Calculated properties

When Ir alloyed with Br (T = 400 K) is calculated with r2SCAN meta-GGA, the free energy of segregation to grain boundaries is -1.852 eV, the segregation energy at the deepest site is -2.271 eV and the volume added per dissolved atom is 5.368 Å³. We ran r2SCAN meta-GGA on Rh in Cu at 750 K and found that its free energy of segregation to grain boundaries is -0.130 eV, its segregation energy at the deepest site is -0.247 eV and its volume added per dissolved atom is 2.984 Å³. We ran r2SCAN meta-GGA on Pd alloyed with N (T = 800 K) and found that its free energy of segregation to grain boundaries is -0.311 eV, its segregation energy at the deepest site is -0.595 eV and its volume added per dissolved atom is 11.702 Å³. When Al alloyed with I (T = 500 K) is calculated with r2SCAN meta-GGA, the free energy of segregation to grain boundaries is -1.792 eV, the segregation energy at the deepest site is -2.247 eV and the volume added per dissolved atom is 18.653 Å³. We ran r2SCAN meta-GGA on Ni alloyed with K (T = 750 K) and found that its free energy of segregation to grain boundaries is -1.943 eV, its segregation energy at the deepest site is -2.015 eV and its volume added per dissolved atom is 13.134 Å³. We ran r2SCAN meta-GGA on Sr in W at 850 K and found that its free energy of segregation to grain boundaries is -2.775 eV, its segregation energy at the deepest site is -3.388 eV and its volume added per dissolved atom is 8.009 Å³. We ran r2SCAN meta-GGA on Mo alloyed with N (T = 750 K) and found that its free energy of segregation to grain boundaries is -1.937 eV, its segregation energy at the deepest site is -2.486 eV and its volume added per dissolved atom is 7.801 Å³. When Ta alloyed with Te (T = 600 K) is calculated with r2SCAN meta-GGA, the free energy of segregation to grain boundaries is -0.947 eV, the segregation energy at the deepest site is -0.796 eV and the volume added per dissolved atom is 2.776 Å³. We ran r2SCAN meta-GGA on K in Ru at 400 K and found that its free energy of segregation to grain boundaries is -0.898 eV, its segregation energy at the deepest site is -2.336 eV and its volume added per dissolved atom is 9.027 Å³. When Rh alloyed with Bi (T = 450 K) is calculated with r2SCAN meta-GGA, the free energy of segregation to grain boundaries is -0.908 eV, the segregation energy at the deepest site is -1.221 eV and the volume added per dissolved atom is 8.925 Å³. We ran r2SCAN meta-GGA on Ru alloyed with Ge (T = 800 K) and found that its free energy of segregation to grain boundaries is -0.711 eV, its segregation energy at the deepest site is -0.910 eV and its volume added per dissolved atom is 0.906 Å³. When Cu alloyed with Co (T = 550 K) is calculated with r2SCAN meta-GGA, the free energy of segregation to grain boundaries is -0.066 eV, the segregation energy at the deepest site is -0.074 eV and the volume added per dissolved atom is 0.419 Å³. We ran r2SCAN meta-GGA on Au alloyed with Os (T = 900 K) and found that its free energy of segregation to grain boundaries is -0.202 eV, its segregation energy at the deepest site is -0.051 eV and its volume added per dissolved atom is -3.233 Å³.